| Compound | Symmetry | Method | Result |
|---|---|---|---|
| Mn2Pd3Ga | Cmmm | r²SCAN | electrons per atom (filled shells, Ga 4p) 2.4; band centre from the Fermi level (filled shells, Ga 4p) -3.98 eV |
| BaPdAl9 | P63/mmc | r²SCAN | electrons per atom (filled shells, Ba 5p) 5.9; band centre from the Fermi level (filled shells, Ba 5p) -13.80 eV; electrons per atom (filled shells, Pd 4d) 9.3; band centre from the Fermi level (filled shells, Pd 4d) -5.01 eV; electrons per atom (filled shells, Al 3p) 2.2; band centre from the Fermi level (filled shells, Al 3p) -3.72 eV |